DFT results

formula & system & functional & remark & fracture-surface segregation energy of an interstitial solute relative to bulk TiSi$_{2}$, solute on the TiSi$_{2}$ side (negative if bound) [eV] \\
\hline
interfacial carbon interstitial in coincidence-matched C54-TiSi$_{2}$(001)/TiN(111) with the TiN slab terminated by N & solute coverage of one atom per 1.38 nm², surface unit cells matched 7:19, relative rotation 4.2°, -3.1% and -3.6% strain on TiN, a < b < c setting & r2SCAN meta-GGA & not checked against measurements; an idealized interface, with no sites tried inside the TiN; may depend strongly on the coverage; the host has moments that may be an artifact; the conductor would break within itself first; the fracture surfaces are metastable & -2.45 \\